Computed values

Al5C6Cr8GeTh2Y2 (space group Amm2); r2SCAN meta-GGA (remark: the magnetic order is undecided); net spin moment: 0.02 μ_B/atom
F6InMo (space group R-3); r2SCAN meta-GGA (remark: the magnetic order is undecided); net spin moment: 0.38 μ_B/atom
Ba2Ni2O5 (space group R-3m); HSE06 hybrid DFT; net spin moment: 0.00 μ_B/atom
NH4CuF3 (space group Fdd2); r2SCAN+rVV10; net spin moment: 0.00 μ_B/atom
Pt4CuSb3 (space group P63/mmc); r2SCAN+rVV10; net spin moment: 0.00 μ_B/atom
CNb3 (space group C2/m); r2SCAN meta-GGA; net spin moment: 0.00 μ_B/atom
BaH6RuV (space group Cc); r2SCANh; net spin moment: 0.00 μ_B/atom
N2Zn3 (space group R-3m); r2SCAN meta-GGA; net spin moment: 0.00 μ_B/atom